{"formula": "orthorhombic AlBa2F9Zn", "sg": "Pnma", "xc": "r2SCAN", "net magnetic moment μ [μ_B/atom]": 0.00}
{"formula": "tetragonal Hf2Si2Ta", "sg": "P4/mbm", "xc": "r2SCAN", "net magnetic moment μ [μ_B/atom]": 0.00}
{"formula": "La12Mo11O36", "sg": "P-1", "xc": "r2SCAN+U", "net magnetic moment μ [μ_B/atom]": 0.00}
{"formula": "orthorhombic B3BeNaO6", "sg": "C2221", "xc": "r2SCAN", "net magnetic moment μ [μ_B/atom]": 0.00}
{"formula": "monoclinic CuFe2", "sg": "C2/m", "xc": "r2SCAN", "remark": "the magnetic order is undecided", "net magnetic moment μ [μ_B/atom]": 1.78}
{"formula": "Hf2NiSi4SbTe", "sg": "Cmmm", "xc": "r2SCAN", "net magnetic moment μ [μ_B/atom]": 0.00}
{"formula": "rhombohedral As2YZr", "sg": "R-3m", "xc": "r2SCAN", "net magnetic moment μ [μ_B/atom]": 0.00}
{"formula": "TlErZnS3", "sg": "R3m", "xc": "r2SCAN+rVV10", "remark": "4f moments left out", "net magnetic moment μ [μ_B/atom]": 0.00}
{"formula": "Cr2GeO5", "sg": "C2/c", "xc": "r2SCAN", "net magnetic moment μ [μ_B/atom]": 0.00}
{"formula": "cubic MgN2Zr", "sg": "Fd-3m", "xc": "r2SCAN", "net magnetic moment μ [μ_B/atom]": 0.00}
{"formula": "orthorhombic CMo", "sg": "Immm", "xc": "PBEsol", "net magnetic moment μ [μ_B/atom]": 0.00}
{"formula": "monoclinic AlGeKO6Ti", "sg": "C2", "xc": "r2SCAN", "net magnetic moment μ [μ_B/atom]": 0.00}
{"formula": "NiIn4", "sg": "Cmce", "xc": "r2SCAN+rVV10", "net magnetic moment μ [μ_B/atom]": 0.00}
{"formula": "tetragonal Ba3CaFe6La2O16", "sg": "P4mm", "xc": "r2SCAN+U", "net magnetic moment μ [μ_B/atom]": 0.00}
{"formula": "orthorhombic CdRh8Sb8Zn7", "sg": "Immm", "xc": "r2SCAN+rVV10", "net magnetic moment μ [μ_B/atom]": 0.00}
{"formula": "tetragonal Ge2O6Sn", "sg": "P42/mnm", "xc": "r2SCAN", "net magnetic moment μ [μ_B/atom]": 0.00}
{"formula": "monoclinic Al7FMnNb8O31", "sg": "Cm", "xc": "r2SCAN", "remark": "the magnetic order is undecided", "net magnetic moment μ [μ_B/atom]": 0.10}
{"formula": "cubic CdNi4Zr", "sg": "F-43m", "xc": "BEEF-vdW", "net magnetic moment μ [μ_B/atom]": 0.00}
{"formula": "trigonal CCaN13Si8Y3", "sg": "P3", "xc": "r2SCAN", "net magnetic moment μ [μ_B/atom]": 0.00}
{"formula": "monoclinic Ru2S3Te", "sg": "P21", "xc": "r2SCAN+rVV10", "net magnetic moment μ [μ_B/atom]": 0.00}
{"formula": "cubic O6Tl3Y", "sg": "Ia-3", "xc": "HSE06", "net magnetic moment μ [μ_B/atom]": 0.00}
{"formula": "triclinic Cs2Ge2O7Si", "sg": "P-1", "xc": "r2SCAN+rVV10", "net magnetic moment μ [μ_B/atom]": 0.00}
{"formula": "orthorhombic CoN2Si", "sg": "Pna21", "xc": "r2SCAN+rVV10", "net magnetic moment μ [μ_B/atom]": 0.00}
{"formula": "La2Bi4O9", "sg": "P-1", "xc": "r2SCAN", "net magnetic moment μ [μ_B/atom]": 0.00}
{"formula": "C49 Si2Ti", "sg": "Cmcm", "xc": "PBEsol", "net magnetic moment μ [μ_B/atom]": 0.00}
{"formula": "Mg3Pt6Ga2Bi", "sg": "I4/mmm", "xc": "r2SCAN", "net magnetic moment μ [μ_B/atom]": 0.00}
{"formula": "NaMgSCl", "sg": "Pnma", "xc": "SCAN", "net magnetic moment μ [μ_B/atom]": 0.00}
{"formula": "tetragonal GaNaO6SrTe", "sg": "I-4", "xc": "r2SCAN", "net magnetic moment μ [μ_B/atom]": 0.00}
{"formula": "Ba3AuO4", "sg": "I4/mmm", "xc": "r2SCAN+rVV10", "net magnetic moment μ [μ_B/atom]": 0.00}
{"formula": "tetragonal SbZr3", "sg": "P42/n", "xc": "PBEsol", "net magnetic moment μ [μ_B/atom]": 0.00}
{"formula": "Ge2Si13", "sg": "P21/m", "xc": "HSE06", "net magnetic moment μ [μ_B/atom]": 0.00}
{"formula": "CsHf9N12", "sg": "P31m", "xc": "r2SCAN", "net magnetic moment μ [μ_B/atom]": 0.00}